First-principles data

With DFT (r2SCAN), we obtain for Li₂NiAl₈ intermetallic (P4/mmm, No. 123) a V/N of 16 Å3/atom.
Calculations on the sodium mercury fluoride Na₃HgF₆ (R3, No. 146) with DFT (r2SCAN) yield a local magnetic moment on Hg of 0.29 Bohr magnetons.
Calculations on EuSe₂O₅ (P1̄, No. 2) with DFT (r2SCAN) yield an occupation n_5d per Eu atom of 0.9, a mean energy of the filled europium 5d states measured from the Fermi level of -5.01 eV, an occupation n_4f per Eu atom of 6.6, a mean energy of the filled europium 4f states measured from the Fermi level of -0.69 eV, an occupation n_4p per Se atom of 2.2 and a mean energy of the filled selenium 4p states measured from the Fermi level of -6.27 eV.
With r2SCAN+U+rVV10, we obtain for the cobalt tin bromide CoSn₂Br₆ (C2/c, No. 15) a ΔEf of -0.7 eV/atom.
Calculations on Cs₆AuBr₃F₂ (C2/m, No. 12) with r2SCAN+rVV10 yield an EFG tensor eigenvalue Vzz for F of -0.71 ×10²¹ V/m² and a quadrupole asymmetry parameter for fluorine of 0.49.
With DFT (r2SCAN), we obtain for the lanthanum palladium gallium germanide La₃PdGa₃Ge₂ (P6̄2m, No. 189) an interband contribution to ε2 at 0.5 eV of 24, an interband contribution to ε2 at 0.75 eV of 22, an interband contribution to ε2 at 1 eV of 30, an interband contribution to ε2 at 1.25 eV of 28, an interband contribution to ε2 at 1.5 eV of 30 and an interband contribution to ε2 at 2 eV of 28.
Calculations on the hafnium niobium ruthenium boride Hf₂NbRu₅B₂ (P4/mbm, No. 127) with DFT (r2SCAN) yield a ⟨q_Bader⟩(Hf) of 1.74 e, a ⟨q_Bader⟩(Nb) of 1.22 e, a ⟨q_Bader⟩(Ru) of -0.80 e and a ⟨q_Bader⟩(B) of -0.35 e.
With r2SCAN+rVV10, we obtain for the rubidium mercury telluride Rb₂HgTe (Fm3̄m, No. 225) a Pugh ratio (K/G) of 1.74, a longitudinal sound velocity of 2.36 km/s, a transverse elastic wave velocity vt of 1.35 km/s, a Debye-averaged speed of sound of 1.50 km/s, a TD of 132 K and a minimum lattice thermal conductivity κ_min of 0.25 W/m·K.
With DFT (r2SCAN), we obtain for Cu2InAlSe2S2 (C2) a ⟨q_Bader⟩(Cu) of 0.48 e, a ⟨q_Bader⟩(In) of 1.22 e, a ⟨q_Bader⟩(Al) of 2.26 e, a ⟨q_Bader⟩(Se) of -1.05 e and a ⟨q_Bader⟩(S) of -1.18 e.
Calculations on Sr2IrIn6 (P-3m1) with DFT (r2SCAN) yield a plasma energy ħω_p of 3.46 eV, a root mean square (RMS) electron velocity on the Fermi surface of 5.28 ×10⁵ m/s, a figure of merit ρ0λ of 24.2 ×10⁻¹⁶ Ω m², a ħω_p,min of 3.44 eV, a maximum plasma frequency of 3.47 eV and a resistivity × MFP along the best axis of 24.0 ×10⁻¹⁶ Ω m².
With r2SCAN shifted to the HSE06 gap, we obtain for RbAl(SO₄)₂ (rubidium aluminum sulfate) (P3̄m1, No. 164) a n∞ of 1.53, a high-frequency dielectric constant ε∞ of 2.33, a refractive index n (λ = 589 nm) of 1.53, a long-wavelength birefringence of 0.008, a double refraction for 589 nm light of 0.009 and an Abbe's number of 91.
Calculations on C₆H₅OF (fluorophenol) (P2₁, No. 4) with r2SCAN+rVV10 yield an energy above the convex hull of 235 meV per atom, a cohesive energy Ec of 5.08 eV/atom and a density of 1.56 g/cm^3.